Simulation summary

crystal	case	functional	remark	result
bare α-Al₂O₃(0001) slab	ordered monolayer of the thiol C11H25NS (R-SH → RS* + H*, R = 11-aminoundecyl, H* on a surface anion), 3.41 molecules per square nanometre, with 2 in the computational cell	rev-vdW-DF2	not checked against measurements	SAM formation energy per molecule vs the unfunctionalized surface and gas-phase precursor (negative if exothermic) -2.33 eV; areal reaction energy ΔE/A (uncoated surface and gas as reference, ΔE < 0 favorable) -7.9 eV/nm²
(111) face of Si with one Si–H bond per top-layer atom	ordered monolayer of the alkyne C20H38 (Si-H* + R-C≡CH → Si-CH=CHR*, R = octadecyl), 3.91 molecules per square nanometre, with 2 in the computational cell	r2SCAN+rVV10 on rev-vdW-DF2 geometries	not checked against measurements	SAM formation energy per molecule vs the unfunctionalized surface and gas-phase precursor (negative if exothermic) -3.61 eV
clean Ag(111)	ordered monolayer of the phosphonic acid C12H27O3P (R-PO(OH)2 → RPO3H* + ½ H2, R = dodecyl), 4.63 molecules per square nanometre, with 1 in the computational cell	BEEF-vdW on rev-vdW-DF2 geometries	not checked against measurements	SAM formation energy per molecule vs the unfunctionalized surface and gas-phase precursor (negative if exothermic) -1.31 eV; substrate work function before coating 4.65 eV
bare TiN(100)	ordered monolayer of the phosphonic acid C12H27O3P (R-PO(OH)2 → RPO3* + H2, R = dodecyl), 4.48 molecules per nm², 2 per cell	r2SCAN+rVV10 on rev-vdW-DF2 geometries	not checked against measurements	SAM formation energy per molecule vs the unfunctionalized surface and gas-phase precursor (negative if exothermic) -3.83 eV; substrate work function before coating 2.78 eV
bare W(110)	ordered monolayer of the carboxylic acid C9H18O2 (R-COOH → RCOO* + ½ H2, R = octyl), 4.04 molecules per nm², 2 per cell	BEEF-vdW on rev-vdW-DF2 geometries	not checked against measurements; a carboxylate has bent over, and binds through its carbon too	SAM formation energy per molecule vs the unfunctionalized surface and gas-phase precursor (negative if exothermic) -2.20 eV
clean Mo(110)	ordered monolayer of the thiol C10H5F17S (R-SH → RS* + ½ H2, R = 1H,1H,2H,2H-perfluorodecyl), 2.38 molecules per square nanometre, with 1 in the computational cell	BEEF-vdW on rev-vdW-DF2 geometries	not checked against measurements	SAM formation energy per molecule vs the unfunctionalized surface and gas-phase precursor (negative if exothermic) -3.06 eV; substrate work function before coating 4.79 eV
bare monoclinic WO3(001)	ordered monolayer of the thiol C18H38S (R-SH → RS* + H*, R = octadecyl, H* on a surface anion), 1.84 molecules per nm², 1 per cell	r2SCAN+rVV10 on rev-vdW-DF2 geometries	not checked against measurements; protons moved, so the layer isn't quite the equation's product	SAM formation energy per molecule vs the unfunctionalized surface and gas-phase precursor (negative if exothermic) -2.39 eV
bare Co(0001)	ordered monolayer of the phosphonic acid C11H25O4P (R-PO(OH)2 → RPO3H* + ½ H2, R = 11-hydroxyundecyl), 4.76 molecules per nm², 1 per cell	rev-vdW-DF2	not checked against measurements	SAM formation energy per molecule vs the unfunctionalized surface and gas-phase precursor (negative if exothermic) -2.66 eV; areal reaction energy ΔE/A (uncoated surface and gas as reference, ΔE < 0 favorable) -12.6 eV/nm²; substrate work function before coating 5.23 eV
clean Cu(100)	ordered monolayer of the thiol C6H6S (R-SH → RS* + ½ H2, R = phenyl), 3.94 molecules per square nanometre, with 2 in the computational cell	BEEF-vdW on rev-vdW-DF2 geometries	not checked against measurements; without the metal adatoms that real thiolates bind	SAM formation energy per molecule vs the unfunctionalized surface and gas-phase precursor (negative if exothermic) -1.38 eV
bare monoclinic HfO2(001)	ordered monolayer of the carboxylic acid C9H18O2 (R-COOH → RCOO* + H*, R = octyl, H* on a surface anion), 3.79 molecules per nm², 1 per cell	BEEF-vdW on rev-vdW-DF2 geometries	not checked against measurements; includes a rearrangement of the surface	SAM formation energy per molecule vs the unfunctionalized surface and gas-phase precursor (negative if exothermic) -2.22 eV
TiO₂(101) (anatase, clean surface)	ordered monolayer of the phosphonic acid C2H7O3P (R-PO(OH)2 → RPO3H* + H*, R = ethyl, H* on a surface anion), 2.58 molecules per square nanometre, with 1 in the computational cell	r2SCAN+rVV10 on rev-vdW-DF2 geometries	not checked against measurements	SAM formation energy per molecule vs the unfunctionalized surface and gas-phase precursor (negative if exothermic) -2.63 eV
clean Ta(110)	ordered monolayer of the phosphonic acid C4H11O3P (R-PO(OH)2 → RPO3H* + ½ H2, R = butyl), 4.35 molecules per square nanometre, with 1 in the computational cell	r2SCAN+rVV10 on rev-vdW-DF2 geometries	not checked against measurements	SAM formation energy per molecule vs the unfunctionalized surface and gas-phase precursor (negative if exothermic) -3.54 eV; substrate work function before coating 5.01 eV